r2SCAN+rVV10 run on Ba2RhN (P4/mmm) finished: imaginary part of the dielectric constant due to interband transitions at 0.5 eV = 18, imaginary part of the dielectric constant due to interband transitions at 0.75 eV = 15, imaginary part of the dielectric constant due to interband transitions at 1 eV = 6.4, imaginary part of the dielectric constant due to interband transitions at 1.25 eV = 7.4, imaginary part of the dielectric constant due to interband transitions at 1.5 eV = 13, imaginary part of the dielectric constant due to interband transitions at 2 eV = 13
r2SCAN meta-GGA run on hexagonal Ba5Ga5Sn (#187) finished: volume per atom = 31.4 Å3/atom
r2SCAN meta-GGA run on orthorhombic NbW6Mo5 (#71) finished: density of states at the Fermi energy = 0.41 per eV per atom
r2SCAN meta-GGA run on orthorhombic Ca2NiPt2 (#71) finished: CIELAB lightness L* = 75, CIELAB red-green coordinate a* = 1, b* = 1, CIELAB chroma = 1
r2SCAN+rVV10 run on triclinic C5H5AgClN5O4 (#2) finished: mean Bader atomic volume of silver = 21.4 Å³, mean Bader atomic volume of carbon = 7.9 Å³, mean Bader atomic volume of oxygen = 16.4 Å³, mean Bader atomic volume of nitrogen = 13.0 Å³, mean Bader atomic volume of hydrogen = 4.3 Å³, mean Bader atomic volume of chlorine = 5.4 Å³
r2SCAN meta-GGA run on cubic FeCoRuAl (#216) finished: B0 = 206 GPa
r2SCAN meta-GGA run on orthorhombic Y2Co2SiC (#71) finished: rigidity modulus = 51.4 GPa, Young modulus = 136 GPa, Poisson's coefficient ν = 0.32, density = 5.63 g/cm^3, bulk modulus = 121 GPa, universal anisotropy index A^U = 1.9
r2SCAN meta-GGA run on monoclinic Na3PdCr2Se6 (#12) finished: E_f = -0.93 eV/atom
r2SCAN meta-GGA run on Ca7Ag3N2 (Cmmm) finished: closest Ca–N contact distance = 2.33 Å, smallest silver–silver separation d_min = 3.05 Å, closest Ca–Ag contact distance = 3.25 Å
r2SCAN meta-GGA run on rhombohedral Ba7In(BO3)6 (#148) finished: bulk modulus = 61.9 GPa
r2SCAN meta-GGA run on hexagonal Mg2PtGa (#194) finished: platinum 5d occupation number per atom = 9.2, platinum 5d band centre (filled states only, Fermi level at zero) = -3.73 eV, gallium 4s occupation number per atom = 1.5, gallium 4s band centre (filled states only, Fermi level at zero) = -6.68 eV, gallium 4p occupation number per atom = 3.0, gallium 4p band centre (filled states only, Fermi level at zero) = -3.06 eV
r2SCAN meta-GGA run on Y2S6O21 (P-1) finished: energy separation ΔE to the next valence band = 0.00 eV
r2SCAN meta-GGA run on hexagonal SrLaPd4Sn2 (#187) finished: tin 5s occupation number per atom = 1.4, tin 5s band centre (filled states only, Fermi level at zero) = -7.86 eV, tin 5p occupation number per atom = 3.0, tin 5p band centre (filled states only, Fermi level at zero) = -2.78 eV
r2SCAN meta-GGA run on MnRuRhGa (F-43m) finished: volume per atom = 13.5 Å3/atom
r2SCAN meta-GGA run on Zr2AuAl (Pmmm) finished: ρλ along the worst axis = 21.4 ×10⁻¹⁶ Ω m²
HSE06 hybrid DFT run on monoclinic K2USb2Se6 (#12) finished: computed smallest direct band-gap energy Eg,dir = 1.99 eV